α-cristobalite SiO₂(101) surface with 4.9 single silanol groups per nm², band of the O-H stretch of hydrogen-bonded OH bonded to Ta (one mode per cell) at the reacting site before the step Ta-O-H* + HfCl4 → Ta-O-HfCl3* + HCl (earlier: TaCl5 binds at O-H and loses Cl as HCl, then H2O replaces the grafted group's Cl with OH, releasing HCl (four times)), cell area 1.6 nm² by r2SCAN+rVV10 -> mean length of the stretching bonds 0.977 Å, Cartesian force constant between the bond's two atoms (along the bond) 41.3 eV/Å², hydrogen-bond length from H to O 1.76 Å
hydroxylated anatase TiO2(001), with 4.7 terminal OH per nm², reaction O-H* + TiCp(NMe2)3 → O-Ti(NMe2)3* + CpH (first ligand exchange), 1.28 nm² cell by rev-vdW-DF2//r2SCAN+rVV10 (remark: not checked against measurements) -> reaction energy (from the separated reactants to the separated products) -0.64 eV, reaction energy (from the separated reactants to the separated products, at the best site found) -0.93 eV
Ga-Zn-O in the amorphous phase (Ga:Zn at. ratio 1:2), Zn atom (bonded to 4 O at 1.87 to 2.08 Å), melt-quench model no. 7, without defects by r2SCAN with semicore states (remark: such values missed their lab check; a learned potential made the glass) -> quadrupole coupling C_Q of ⁶⁷Zn -31.5 MHz
gas-phase protolysis Si(CH₃)₂(N(CH₃)₂)(NH₂) + NH₃ → Si(CH₃)(N(CH₃)₂)(NH₂)₂ + CH₄ by ωB97M-V//ωB97X-D3(BJ) -> Eckart tunneling factor at the highest transition state (100 °C) 2.2, Eckart tunneling factor at the highest transition state (200 °C) 1.6, Eckart tunneling factor at the highest transition state (300 °C) 1.4, Eckart tunneling factor at the highest transition state (400 °C) 1.2
[CeF₂(OH)(H₂O)₅]⁺(aq), spin singlet, dodecahedral coordination by ωB97M-V/SMD//B3LYP-D4 with no outer waters -> HOMO energy -11.265 eV, LUMO energy (may be a diffuse state) -1.334 eV, continuum solvation energy -450.6 kJ/mol, dipole moment (about the center of mass) 17.06 D
HF₂⁻-mediated Ge–Ge scission of Ge(SiH₃)₂(OH)-GeH₃ (a cluster representing SiGe) in aqueous medium, microsolvated by 3 additional H2O, c(etchant) = 1 mol/L, direct path without an adduct by ωB97M-V/C-PCM//B3LYP-D4 (remark: this method missed its lab check) -> Gibbs energy of the reactant complex relative to the separated reactants (25 °C) 25.8 kJ/mol, Gibbs energy of the intermediate relative to the separated reactants (with the bond broken and a new group on the center, 25 °C) 115.2 kJ/mol, Gibbs energy of the second transition state relative to the separated reactants (H transfer, 25 °C) 129.1 kJ/mol, Gibbs energy of the product complex relative to the separated reactants (25 °C) 16.9 kJ/mol
GaAs, Ga-Si pair (Ga_As–Si_As), charge +1, spin 1, about Cs symmetry, nucleus: Ga with 3 Ga at 2.55 to 2.59 Å, part of the defect and with the most spin by PBEsol on HSE06 geometries (remark: the ground state is unsure; a mean over unlike nuclei or directions; not a gapped ground state in this method) -> net spin on the atom (in its Voronoi cell) 0.408 electrons
bare Mo(110), band of the torsion of CH3 bonded to three Mo (mixed with the rock of CH3 bonded to three Mo; one mode per cell) at the reacting site before the step Me* + H* → CH4 (earlier: CH4 dissociates at a bond to H), 1.1 nm² cell by rev-vdW-DF2 (remark: such values missed their lab check in r2SCAN+rVV10) -> harmonic wavenumber 457 cm-1